First-principles data

gas-phase protolysis MoHCp(CO)3 + CH3OH → MoH(CH3O)(CO)3 + CpH by r²SCAN-D4//ωB97X-D3(BJ) (remark: the same calculation in ωB97M-V missed its lab check on transition metals' reaction enthalpies) → Δ_rH(298 K) 142.6 kJ/mol